DFT results

Mg3BN3 in P63/m, (0001) surface, 4.5 Å film / HSE06 / computed minimum direct band gap 3.210 eV